First-principles data

According to optB88-vdW, Mg at the In position in AuAgIn in I4mm (with 20% magnesium) has a mean density of states in a window of roughly ±0.4 eV centred on EF of 0.289 states/eV per atom.

According to GGA-PBEsol, GeSiO₄ in I4₁md has a mean atomic volume of 8.6 Å³ per atom.